DFT results

r2SCAN predicts that Sc₅Se₂ [C2/c] (face: (1 1 0)) has a Wulff-averaged surface energy of 1.05 J m-2, a proportion of the equilibrium particle surface occupied by the dominant facet type of 17 %, an equilibrium morphology flatness of 1.03, a degree of elongation of the equilibrium particle shape of 1.1, a Wulff shape sphericity Ψ of 0.96 and an E_form (5 nm NP) of -0.791 eV per atom.